Al4Te2SeS [P3m1, trigonal], -1% uniaxial strain along [1-100]; PBE+D3(BJ); strain averaged over the two transverse directions 0.233 %
Hg2Zn2SeSTe2 [P3m1, trigonal], +1.5% uniaxial strain along [0001]; GGA-PBEsol; strain averaged over the two transverse directions -0.420 %
TiSiC2 [P3m1, trigonal], -1% uniaxial strain along [0001]; GGA-PBEsol; strain averaged over the two transverse directions 0.287 %
MoSSe [P-6m2, hexagonal], -0.8% uniaxial strain along [1-100]; PBE+D3(BJ); strain averaged over the two transverse directions 0.147 %
Cs2AgSbI6 [P4/mmm], -0.75% uniaxial strain along [110]; GGA-PBE; strain averaged over the two transverse directions 0.284 %
Sc4In2AlN7 [R3m, rhombohedral], +1.5% uniaxial strain along [0001]; GGA-PBE; strain averaged over the two transverse directions -0.257 %
Cd5S2SeTe2 [I-4m2], +1.2% uniaxial strain along [001]; GGA-PBE; strain averaged over the two transverse directions -0.470 %
lanthanum lutetium oxide [P3m1, trigonal], +1% uniaxial strain along [0001]; GGA-PBEsol; strain averaged over the two transverse directions -0.231 %
GaInPSb [R3m, rhombohedral], +0.8% uniaxial strain along [0001]; GGA-PBEsol; strain averaged over the two transverse directions -0.162 %
TlSe-type indium(II) telluride, -1.5% uniaxial strain along [110]; GGA-PBE; strain averaged over the two transverse directions 0.280 %
Zr2PbSiO8 [I-4m2, tetragonal], +0.8% uniaxial strain along [001]; GGA-PBEsol; strain averaged over the two transverse directions -0.273 %
MnCoPt3Pd3 [P-4m2], -3.6% uniaxial strain along [001]; GGA-PBE; strain averaged over the two transverse directions 1.498 %
Zn2SeTe [R3m, rhombohedral], +3% uniaxial strain along [0001]; r²SCAN; strain averaged over the two transverse directions -0.732 %
alpha-Ti3C2Si, +1% uniaxial strain along [1-100]; r²SCAN; strain averaged over the two transverse directions -0.199 %
Li2PbMgP2O8 [P-3, trigonal], -0.8% uniaxial strain along [11-20]; GGA-PBE; strain averaged over the two transverse directions 0.232 %
In3As2Sb [P3m1, trigonal], -1.5% uniaxial strain along [11-20]; GGA-PBEsol; strain averaged over the two transverse directions 0.454 %
InGa2AlO6 [R3], +2% uniaxial strain along [0001]; GGA-PBE; strain averaged over the two transverse directions -0.386 %
Ga5N2P2As [R3m, rhombohedral], +1% uniaxial strain along [0001]; GGA-PBE; strain averaged over the two transverse directions -0.214 %
AuCu5Sn6 [P-3m1, trigonal], -1.5% uniaxial strain along [0001]; r²SCAN; strain averaged over the two transverse directions 0.365 %
Cu2SiO4 [I41/amd], +0.75% uniaxial strain along [001]; GGA-PBEsol (remark: doubtful); strain averaged over the two transverse directions -0.110 %
Ca4ZnO5 [I4/mmm, tetragonal], +0.8% uniaxial strain along [001]; GGA-PBE; strain averaged over the two transverse directions -0.200 %
Pb6ZnSe7 [R-3m, rhombohedral], +1.2% uniaxial strain along [0001]; GGA-PBEsol; strain averaged over the two transverse directions -0.450 %
HfTiNbN3 [I4mm, tetragonal], -0.5% uniaxial strain along [110]; GGA-PBEsol; strain averaged over the two transverse directions 0.091 %
Ti6NbN7 [R-3m, rhombohedral], -1.5% uniaxial strain along [0001]; GGA-PBE; strain averaged over the two transverse directions 0.432 %